| Crystal | Space group | Method | Remark | Energy of mixing ΔE_mix (reference states: CaAs₂ and CaP₂, both in space group P21/m) [meV per atom] |
|---|---|---|---|---|
| Ca4AsP7 | Cm | optB88-vdW | doubtful: the cell and its end members may not have kept one structure | 7.584 |
| monoclinic CaAsP | Pm, monoclinic | HSE06 | doubtful: it includes the strain energy of another functional's geometry | 25.83 |